| formula | space group | system | theory | result |
|---|---|---|---|---|
| BrO4Y3 | Cmcm | - | r2SCAN+U, at the ground state's structure | estimated energy separation from the Ce³⁺ 5d state to the conduction band minimum 0.12 eV |
| AgCu2S4Sb | I-42m | - | HSE06 | theoretical energy gap 0.71 eV |
| Li2C2H2N10·3H2O | P-1 | - | r2SCAN+D4 | bulk modulus K 30 GPa |
| Zr16In8CN7 | P-3m1 | no spin | r2SCAN | atomic volume 17.6 Å³/atom |
| C2OZr6 | Pnnm | (100) surface, slab: large | the study of adsorption in BEEF-vdW (on RPBE's structures) | BEEF-vdW ensemble uncertainty in the H adsorption energy 0.11 eV |
| MoO3Y | Pnma | - | r2SCAN, with HSE06's ε∞ | highest Γ-point phonon frequency including LO–TO splitting 692 1/cm |
| CdZnSi2P4 | I-4 | - | r2SCAN with spin-orbit coupling | Δ_SO (r2SCAN+SOC) 0.067 eV; r2SCAN spin splitting at the valence band maximum 0.000 meV; r2SCAN k-linear spin-splitting coefficient at the VBM 0.07 eV Å; Rashba contribution to the spin texture at the valence band edge (r2SCAN) 0.00 %; single-axis spin fraction at the valence band edge in r²SCAN 50 % |
| Fe3MnSi8 | P4/mmm | - | r2SCAN | atomic volume 12.4 Å³/atom |
| CaY3Ag4 | P4/mmm | - | r2SCAN | modulus of rigidity (G) 27 GPa; E-modulus 70 GPa |
| aluminum vanadate | P-1 | - | r2SCAN+U | ΔE_f -2.79 eV/atom |
| Ni2PrPt3 | P6/mmm | - | r2SCAN | atomic volume 16.7 Å³/atom |
| HfPd5 | Cmmm | - | r2SCAN | ΔE_f -0.65 eV/atom |
| Cs2Cu2S4Th | C2/m | - | r2SCAN | atomic volume 26.1 Å³/atom |
| FeO48Si23 | C2 | - | r2SCAN | ΔE_f -2.93 eV/atom |
| Be32OSe31 | P-43m | element: O | r2SCAN, harmonic | r2SCAN frequency of the lowest optical mode at Γ (negative values denote imaginary frequencies) 103 1/cm; highest zone-centre mode frequency from r²SCAN, neglecting LO–TO splitting 621 1/cm; min. cell-doubling phonon freq. (r2SCAN, imaginary as negative) 64 1/cm; r2SCAN imaginary soft-mode frequency (most negative value, 0 if none) 0 1/cm; phonon cutoff frequency from r2SCAN 621 1/cm; average phonon frequency ⟨ω⟩ calculated with r2SCAN 329 1/cm |
| In24O72Si23W | C2 | - | r2SCAN | atomic volume 13.5 Å³/atom |